1. a shorted capacitor of tetragonal (P4mm) BaTiO3 (001) between RuO2-ended SrRuO3(001) electrodes, 17 cation planes thick, ending in BaO, cubic perovskite SrRuO3 strained to fit the film, abrupt single-domain model, planes counted from the interface that the polarization points away from: r2SCAN+rVV10 (remark: not checked against measurements) out-of-plane polar displacement of cations relative to anions in cation layer 13 0.07 Å, out-of-plane polar displacement of cations relative to anions in cation layer 14 0.08 Å, out-of-plane polar displacement of cations relative to anions in cation layer 15 0.07 Å, out-of-plane polar displacement of cations relative to anions in cation layer 16 0.07 Å, out-of-plane polar displacement of cations relative to anions in cation layer 17 0.10 Å
2. short-circuited Al(111)/wurtzite Al₀.₆₇Sc₀.₃₃N(0001)/Al(111) capacitor, thickness 16 cation layers, zigzag-chain ordering of the minority cation, fcc-Al strained to the film's in-plane lattice, single domain, abrupt interfaces, P pointing from the first layer to the last: r2SCAN+rVV10 (remark: not checked against measurements; an electrode reconstructed) out-of-plane polar displacement of cations relative to anions in cation layer 13 0.51 Å, out-of-plane polar displacement of cations relative to anions in cation layer 14 0.50 Å, out-of-plane polar displacement of cations relative to anions in cation layer 15 0.50 Å, out-of-plane polar displacement of cations relative to anions in cation layer 16 0.55 Å
3. a shorted capacitor of tetragonal (P4mm) KNbO3 (001) between Pd(001) electrodes, 16 cation planes thick, ending in NbO2 below and KO above, fcc Pd strained to fit the film, abrupt single-domain model, polarized toward the top interface, reached by spontaneous reversal from the opposite polarity, planes counted from the interface that the polarization points away from: r2SCAN+rVV10 (remark: not checked against measurements) out-of-plane polar displacement of cations relative to anions in cation layer 13 0.18 Å, out-of-plane polar displacement of cations relative to anions in cation layer 14 0.11 Å, out-of-plane polar displacement of cations relative to anions in cation layer 15 0.19 Å, out-of-plane polar displacement of cations relative to anions in cation layer 16 -0.08 Å
4. tetragonal (P4mm) BaTiO₃(001) sandwiched between short-circuited Pt(001) electrodes, 17 cation planes thick, ending in BaO, at -1% biaxial strain, fcc Pt strained to fit the film, abrupt single-domain model, planes counted from the interface that the polarization points away from: r2SCAN+rVV10 (remark: not checked against measurements) out-of-plane polar displacement of cations relative to anions in cation layer 13 0.18 Å, out-of-plane polar displacement of cations relative to anions in cation layer 14 0.18 Å, out-of-plane polar displacement of cations relative to anions in cation layer 15 0.19 Å, out-of-plane polar displacement of cations relative to anions in cation layer 16 0.17 Å, out-of-plane polar displacement of cations relative to anions in cation layer 17 0.23 Å
5. t-KNbO₃(001) (space group P4mm) between Ni-terminated NiAl(001) electrodes in short circuit, abrupt interfaces, CsCl-type NiAl strained to match a single-domain, NbO₂-terminated film of 17 cation planes, numbered from the film face carrying negative bound charge: r2SCAN+rVV10 (remark: not checked against measurements) out-of-plane polar displacement of cations relative to anions in cation layer 13 0.11 Å, out-of-plane polar displacement of cations relative to anions in cation layer 14 0.05 Å, out-of-plane polar displacement of cations relative to anions in cation layer 15 0.06 Å, out-of-plane polar displacement of cations relative to anions in cation layer 16 0.02 Å, out-of-plane polar displacement of cations relative to anions in cation layer 17 0.03 Å
6. tetragonal (P4mm) KNbO₃(001) sandwiched between short-circuited Al(001) electrodes, 17 cation planes thick, ending in NbO2, fcc Al strained to fit the film, abrupt single-domain model, planes counted from the interface that the polarization points away from: r2SCAN+rVV10 (remark: not checked against measurements) out-of-plane polar displacement of cations relative to anions in cation layer 13 0.12 Å, out-of-plane polar displacement of cations relative to anions in cation layer 14 0.07 Å, out-of-plane polar displacement of cations relative to anions in cation layer 15 0.07 Å, out-of-plane polar displacement of cations relative to anions in cation layer 16 0.02 Å, out-of-plane polar displacement of cations relative to anions in cation layer 17 -0.02 Å
7. a shorted capacitor of tetragonal (P4mm) PbTiO3 (001) between VN(001) electrodes, 17 cation planes thick, ending in PbO, rock-salt VN strained to fit the film, abrupt single-domain model, planes counted from the interface that the polarization points away from: r2SCAN+rVV10 (remark: not checked against measurements; the electrode is strained by up to 5.3%) out-of-plane polar displacement of cations relative to anions in cation layer 13 0.47 Å, out-of-plane polar displacement of cations relative to anions in cation layer 14 0.33 Å, out-of-plane polar displacement of cations relative to anions in cation layer 15 0.45 Å, out-of-plane polar displacement of cations relative to anions in cation layer 16 0.33 Å, out-of-plane polar displacement of cations relative to anions in cation layer 17 0.34 Å
8. short-circuited capacitor of tetragonal P4mm BaTiO₃(001) with TiN(001) electrodes, 16 cation planes thick, ending in TiO2 below and BaO above, rock-salt TiN strained to fit the film, abrupt single-domain model, polarized away from the top interface, planes counted from the interface that the polarization points away from: r2SCAN+rVV10 (remark: not checked against measurements; the electrode is strained by up to 6.1%) out-of-plane polar displacement of cations relative to anions in cation layer 13 0.07 Å, out-of-plane polar displacement of cations relative to anions in cation layer 14 0.06 Å, out-of-plane polar displacement of cations relative to anions in cation layer 15 0.04 Å, out-of-plane polar displacement of cations relative to anions in cation layer 16 -0.02 Å
9. short-circuited capacitor of tetragonal P4mm BaTiO₃(001) with VN(001) electrodes, 17 cation planes thick, ending in BaO, rock-salt VN strained to fit the film, abrupt single-domain model, planes counted from the interface that the polarization points away from: r2SCAN+rVV10 (remark: not checked against measurements) out-of-plane polar displacement of cations relative to anions in cation layer 13 0.14 Å, out-of-plane polar displacement of cations relative to anions in cation layer 14 0.15 Å, out-of-plane polar displacement of cations relative to anions in cation layer 15 0.13 Å, out-of-plane polar displacement of cations relative to anions in cation layer 16 0.14 Å, out-of-plane polar displacement of cations relative to anions in cation layer 17 0.14 Å
10. tetragonal (P4mm) PbTiO₃(001) sandwiched between short-circuited Pt(001) electrodes, 17 cation planes thick, ending in PbO, fcc Pt strained to fit the film, single domain, with Ba in place of all the outermost cations at its top interface, polarized away from the top interface, planes counted from the interface that the polarization points away from: r2SCAN+rVV10 (remark: not checked against measurements; an interface reacted) out-of-plane polar displacement of cations relative to anions in cation layer 13 0.42 Å, out-of-plane polar displacement of cations relative to anions in cation layer 14 0.32 Å, out-of-plane polar displacement of cations relative to anions in cation layer 15 0.43 Å, out-of-plane polar displacement of cations relative to anions in cation layer 16 0.32 Å, out-of-plane polar displacement of cations relative to anions in cation layer 17 0.44 Å
11. t-PbTiO₃(001) (space group P4mm) between Co-terminated CoAl(001) electrodes in short circuit, abrupt interfaces, CsCl-type CoAl strained to match a single-domain, PbO-terminated film of 17 cation planes, numbered from the film face carrying negative bound charge: r2SCAN+rVV10 (remark: not checked against measurements) out-of-plane polar displacement of cations relative to anions in cation layer 13 0.41 Å, out-of-plane polar displacement of cations relative to anions in cation layer 14 0.31 Å, out-of-plane polar displacement of cations relative to anions in cation layer 15 0.38 Å, out-of-plane polar displacement of cations relative to anions in cation layer 16 0.34 Å, out-of-plane polar displacement of cations relative to anions in cation layer 17 0.08 Å
12. tetragonal (P4mm) PbZr₀.₅Ti₀.₅O₃(001) sandwiched between short-circuited Cu(001) electrodes, 17 cation planes thick, ending in PbO, ordered alloy, fcc Cu strained to fit the film, single domain, planes counted from the interface that the polarization points away from: r2SCAN+rVV10 (remark: not checked against measurements; an interface reacted) out-of-plane polar displacement of cations relative to anions in cation layer 13 0.48 Å, out-of-plane polar displacement of cations relative to anions in cation layer 14 0.36 Å, out-of-plane polar displacement of cations relative to anions in cation layer 15 0.47 Å, out-of-plane polar displacement of cations relative to anions in cation layer 16 0.36 Å, out-of-plane polar displacement of cations relative to anions in cation layer 17 0.58 Å
13. tetragonal (P4mm) PbTiO₃(001) sandwiched between short-circuited Al(001) electrodes, 17 cation planes thick, ending in TiO2, fcc Al strained to fit the film, abrupt single-domain model, planes counted from the interface that the polarization points away from: r2SCAN+rVV10 (remark: not checked against measurements) out-of-plane polar displacement of cations relative to anions in cation layer 13 0.29 Å, out-of-plane polar displacement of cations relative to anions in cation layer 14 0.35 Å, out-of-plane polar displacement of cations relative to anions in cation layer 15 0.23 Å, out-of-plane polar displacement of cations relative to anions in cation layer 16 0.29 Å, out-of-plane polar displacement of cations relative to anions in cation layer 17 0.07 Å
14. a shorted capacitor of tetragonal (P4mm) PbTiO3 (001) between Ir(001) electrodes, 17 cation planes thick, ending in PbO, fcc Ir strained to fit the film, abrupt single-domain model, planes counted from the interface that the polarization points away from: r2SCAN+rVV10 (remark: not checked against measurements) out-of-plane polar displacement of cations relative to anions in cation layer 13 0.50 Å, out-of-plane polar displacement of cations relative to anions in cation layer 14 0.36 Å, out-of-plane polar displacement of cations relative to anions in cation layer 15 0.51 Å, out-of-plane polar displacement of cations relative to anions in cation layer 16 0.36 Å, out-of-plane polar displacement of cations relative to anions in cation layer 17 0.53 Å
15. P4mm PbTiO₃(001) ferroelectric capacitor with SrO-terminated SrRuO₃(001) top and bottom electrodes in short circuit, 17 cation planes thick, ending in TiO2, cubic perovskite SrRuO3 strained to fit the film, abrupt single-domain model, with Zr in place of all the outermost cations at its top interface, polarized away from the top interface, planes counted from the interface that the polarization points away from: r2SCAN+rVV10 (remark: not checked against measurements) out-of-plane polar displacement of cations relative to anions in cation layer 13 0.25 Å, out-of-plane polar displacement of cations relative to anions in cation layer 14 0.31 Å, out-of-plane polar displacement of cations relative to anions in cation layer 15 0.24 Å, out-of-plane polar displacement of cations relative to anions in cation layer 16 0.29 Å, out-of-plane polar displacement of cations relative to anions in cation layer 17 0.19 Å